First-principles data

Within r2SCAN+rVV10, C4H6N6O3 (space group #15) is found to have a second-order elastic constant C11 of 43.2 GPa, a second-order elastic constant C12 of 17.0 GPa, a second-order elastic constant C13 of 6.2 GPa, a second-order elastic constant C22 of 39.7 GPa, a second-order elastic constant C23 of 14.1 GPa and a second-order elastic constant C33 of 18.8 GPa.

As1 Cl1 Nb1 O5 Rb1 (space group #129) was studied in DFT-r2SCAN, where its main component Vzz of the EFG tensor at Cl equals 2.66 ×10²¹ V/m², its EFG asymmetry parameter η at the Cl site equals 0.00, its Cl NQCC (absolute value) equals 5.26 MHz and its highest pure quadrupole resonance frequency of chlorine equals 2.63 MHz.

Ca1 I3 Li1 (space group #11) was studied in r2SCAN+rVV10, where its electron effective mass for density of states calculations equals 1.0 m_0, its CB effective density of states at room temperature equals 2.5e+19 cm⁻³, its energy distance from the lowest conduction band to the next equals 0.45 eV, its hole effective mass mp* equals 1.3 m_0, its density of states effective mass of holes equals 1.7 m_0 and its effective density of states for holes at room temperature equals 5.4e+19 cm⁻³.

C8H10O8P2U (space group P21/c) was studied in r2SCAN+rVV10, where its first-neighbor distance r(H–O) equals 0.99 Å, its first-neighbor distance r(H–C) equals 1.08 Å, its C–C nearest-neighbor distance equals 1.39 Å, its first-neighbor distance r(P–O) equals 1.52 Å and its first-neighbor distance r(U–O) equals 1.80 Å.

Within DFT-r2SCAN, Ag4 Ba1 Mg4 (space group #87) is found to have a second-order elastic constant C11 of 55.3 GPa, a second-order elastic constant C12 of 42.4 GPa, a second-order elastic constant C13 of 24.5 GPa, a second-order elastic constant C33 of 99.4 GPa, a second-order elastic constant C44 of 11.1 GPa and a second-order elastic constant C66 of 18.8 GPa.

Pb3 Se4 Sr1 (space group #139) was studied in r2SCAN+SOC, where its energy separation of the spin-split valence bands equals 0.00 meV, its k-linear spin-splitting coefficient of the valence band equals 0.00 eV Å, its CB spin splitting equals 0.00 meV and its conduction-band spin-splitting coefficient α equals 0.00 eV Å.

Bi2 Cu3 O8 (space group #14) was studied in DFT-r2SCAN, where its second-order elastic constant C44 equals 25.9 GPa, its second-order elastic constant C55 equals 57.9 GPa, its second-order elastic constant C66 equals 44.3 GPa, its second-order elastic constant C15 equals 17.2 GPa, its second-order elastic constant C25 equals -4.9 GPa and its second-order elastic constant C35 equals -10.9 GPa.

Within DFT-r2SCAN, YPt2In7 (space group I4/mmm) is found to have a second-order elastic constant C11 of 143 GPa, a second-order elastic constant C12 of 46.1 GPa, a second-order elastic constant C13 of 62.0 GPa, a second-order elastic constant C33 of 135 GPa, a second-order elastic constant C44 of 38.4 GPa and a second-order elastic constant C66 of 36.5 GPa.